First-principles data

| formula | space group | system | functional | remark | result |
|---|---|---|---|---|---|
| lone manganese atom on a free-standing one-layer 1H-WSe₂ membrane with a top-side Se vacancy dimer | - | - | RPBE on r2SCAN+rVV10 geometries | the same calculation in r2SCAN+rVV10 missed its lab check | binding energy at the most stable site, relative to the free atom (positive = bound) 2.76 eV; E_TS − E_free atom for penetration through the sheet 0.21 eV; energy at the most stable site relative to an adatom on the pristine sheet -2.85 eV; transition-state energy of through-layer migration, adatom on the pristine layer as reference 0.12 eV |
| one Cr atom on free-standing monolayer 1H-WS2 with a vacancy of one W and three of its S neighbours (cut from the upper face) | - | - | RPBE on r2SCAN+rVV10 geometries | the same calculation in r2SCAN+rVV10 missed its lab check | binding energy at the most stable site, relative to the free atom (positive = bound) 4.46 eV; E_TS − E_free atom for penetration through the sheet -4.23 eV; energy at the most stable site relative to an adatom on the pristine sheet -3.91 eV; transition-state energy of through-layer migration, adatom on the pristine layer as reference -3.69 eV |
| one Ru atom on a free-standing 1H-MoS₂ sheet with a MoS3 vacancy complex cut from the top side, three S neighbours of the missing Mo being absent | - | - | r2SCAN+rVV10 | this method missed its lab check | binding energy at the most stable site, relative to the free atom (positive = bound) 7.30 eV; E_TS − E_free atom for penetration through the sheet -6.44 eV; lowest-energy-site energy with respect to bulk ruthenium -0.63 eV; formation energy of the pass-through transition state, referenced to bulk Ru 0.23 eV; energy at the most stable site relative to an adatom on the pristine sheet -4.45 eV; transition-state energy of through-layer migration, adatom on the pristine layer as reference -3.59 eV |
| Mn/1T-ZrS₂ monolayer with one upper-face S monovacancy (one Mn atom, no substrate) | - | - | RPBE on r2SCAN+rVV10 geometries | the same calculation in r2SCAN+rVV10 missed its lab check; a site away from the opening is lower | binding energy at the most stable site, relative to the free atom (positive = bound) 2.69 eV; energy at the most stable site relative to an adatom on the pristine sheet -0.21 eV |
| cubic Cu | Fm-3m, No. 225 | Al_Cu–S_Cu defect pair, 108-site supercell, pair separation 5.13 Å, ideal site separation 5.05 Å, 1 common host neighbor | r²SCAN | this method missed its lab check on indium's pairs in Cu and Ag | pair binding energy (positive when binding is favorable) 0.014 eV |
| one Pd atom on free-standing monolayer 1H-MoSe2 with one Se vacancy in the upper face | - | - | RPBE on r2SCAN+rVV10 geometries | the same calculation in r2SCAN+rVV10 missed its lab check | binding energy at the most stable site, relative to the free atom (positive = bound) 3.27 eV; E_TS − E_free atom for penetration through the sheet 1.68 eV; energy at the most stable site relative to an adatom on the pristine sheet -1.88 eV; transition-state energy of through-layer migration, adatom on the pristine layer as reference 3.07 eV |
| single Ga atom on unsupported graphene with a 5-7-7-5 Stone-Wales defect | - | - | RPBE on r2SCAN+rVV10 geometries | the same calculation in r2SCAN+rVV10 missed its lab check | binding energy at the most stable site, relative to the free atom (positive = bound) 1.16 eV; E_TS − E_free atom for penetration through the sheet 4.28 eV; energy at the most stable site relative to an adatom on the pristine sheet -0.68 eV; transition-state energy of through-layer migration, adatom on the pristine layer as reference 4.76 eV |
| one Nb atom on freestanding single-layer h-BN with an isolated B monovacancy | - | - | r2SCAN+rVV10 | this method missed its lab check | binding energy at the most stable site, relative to the free atom (positive = bound) 10.73 eV; E_TS − E_free atom for penetration through the sheet -9.19 eV; lowest-energy-site energy with respect to bulk niobium -3.97 eV; formation energy of the pass-through transition state, referenced to bulk Nb -2.43 eV; energy at the most stable site relative to an adatom on the pristine sheet -9.80 eV; transition-state energy of through-layer migration, adatom on the pristine layer as reference -8.26 eV |
| one Au atom on free-standing pristine graphene sheet under 6% biaxial tension | - | - | rev-vdW-DF2 on r2SCAN+rVV10 geometries | the same calculation in r2SCAN+rVV10 missed its lab check | binding energy at the most stable site, relative to the free atom (positive = bound) 0.51 eV; E_TS − E_free atom for penetration through the sheet 7.41 eV |
| one Zn atom on a free-standing 1H-MoS₂ monolayer with an S tetravacancy, two adjacent sites vacant in both the top and bottom faces | - | - | r2SCAN+rVV10 | this method missed its lab check | binding energy at the most stable site, relative to the free atom (positive = bound) 1.40 eV; E_TS − E_free atom for penetration through the sheet 0.41 eV; lowest-energy-site energy with respect to bulk zinc 0.29 eV; formation energy of the pass-through transition state, referenced to bulk Zn 2.09 eV; energy at the most stable site relative to an adatom on the pristine sheet -1.20 eV; transition-state energy of through-layer migration, adatom on the pristine layer as reference 0.60 eV |
| one Hf atom on a free-standing 1H-MoS₂ monolayer with an S tetravacancy, two adjacent sites vacant in both the top and bottom faces | - | - | rev-vdW-DF2 on r2SCAN+rVV10 geometries | the same calculation in r2SCAN+rVV10 missed its lab check; a lower state that displaces an atom of the sheet isn't counted | binding energy at the most stable site, relative to the free atom (positive = bound) 6.76 eV; energy at the most stable site relative to an adatom on the pristine sheet -4.15 eV |
| one Ru atom on free-standing pristine graphene | - | - | rev-vdW-DF2 on r2SCAN+rVV10 geometries | the same calculation in r2SCAN+rVV10 missed its lab check | binding energy at the most stable site, relative to the free atom (positive = bound) 1.83 eV; E_TS − E_free atom for penetration through the sheet 5.47 eV |
| one Cu atom on free-standing monolayer 1T-PtSe2 with one Pt vacancy | - | - | rev-vdW-DF2 on r2SCAN+rVV10 geometries | the same calculation in r2SCAN+rVV10 missed its lab check; a much deeper state that heals the lattice may be missing; a lower state that displaces an atom of the sheet isn't counted | binding energy at the most stable site, relative to the free atom (positive = bound) 3.01 eV; energy at the most stable site relative to an adatom on the pristine sheet -1.28 eV |
| one Au atom on free-standing pristine monolayer 1H-MoS₂, at 6% biaxial tension | - | - | r2SCAN+rVV10 | this method missed its lab check | binding energy at the most stable site, relative to the free atom (positive = bound) 1.10 eV; E_TS − E_free atom for penetration through the sheet 0.48 eV; lowest-energy-site energy with respect to bulk gold 2.71 eV; formation energy of the pass-through transition state, referenced to bulk Au 4.30 eV |
| one gold atom on an unsupported 1H-MoSe₂ monolayer with a pair of selenium vacancies stacked directly above one another in the two faces | - | - | r2SCAN+rVV10 | this method missed its lab check | binding energy at the most stable site, relative to the free atom (positive = bound) 3.14 eV; E_TS − E_free atom for penetration through the sheet -0.89 eV; lowest-energy-site energy with respect to bulk gold 0.67 eV; formation energy of the pass-through transition state, referenced to bulk Au 2.92 eV; energy at the most stable site relative to an adatom on the pristine sheet -2.11 eV; transition-state energy of through-layer migration, adatom on the pristine layer as reference 0.14 eV |
| one Zr atom on a free-standing trigonal-prismatic (1H) WS₂ monolayer missing one S atom from its upper face | - | - | r2SCAN+rVV10 | this method missed its lab check | binding energy at the most stable site, relative to the free atom (positive = bound) 6.29 eV; E_TS − E_free atom for penetration through the sheet 0.77 eV; lowest-energy-site energy with respect to bulk zirconium -0.33 eV; formation energy of the pass-through transition state, referenced to bulk Zr 6.73 eV; energy at the most stable site relative to an adatom on the pristine sheet -4.07 eV; transition-state energy of through-layer migration, adatom on the pristine layer as reference 2.99 eV |